First-principles data

A neutral Cu interstitial in BaPbO3 (space group Imma) (30-atom cell, from the pure elements) was studied in r2SCAN+SOC (remark: doubtful: it includes the strain energy of another functional's geometry), where its formation energy equals 1.70 eV.